First-principles data

1T-NbSe2 (P-3m1, no. 164), uniaxially strained by +1.2% along [1-100] by r²SCAN+D3(BJ) => lattice parameter along the a axis 3.511 angstrom, cell parameter along the c axis 6.225 angstrom, D_calc 6.314 g/cm^3, mean nearest-neighbour distance 2.600 angstrom, minimum distance from Nb to its nearest neighbors 2.600 angstrom, d_max from Nb to its first coordination shell 2.605 angstrom; vs experimental value: unstrained NbSe2 (4H): density = 6.46 g/cm³; unstrained NbSe2 (CdI2 type, P-3m1): a = 3.53, c = 6.29 Å (listed with 1050 C)